Calculated properties

C18H10F3NO6S4 (No. 2), at 2 GPa
functional: rVV10
remark: without LO-TO splitting
highest optical phonon frequency at Γ: 3156 cm-1

Ag3AsO4 (No. 15)
functional: SevenNet-0 (machine-learned potential)
remark: without LO-TO splitting
highest optical phonon frequency at Γ: 718 cm-1

Mn2Fe4CoNi5 (No. 25)
functional: HSE06
theoretical band gap: 0.00 eV

LaAlSi2 (P-3m1)
functional: rev-vdW-DF2
heat of formation: -0.51 eV atom⁻¹